Ca5Al2 (R-3m) by r²SCAN → calculated band gap 0.0 eV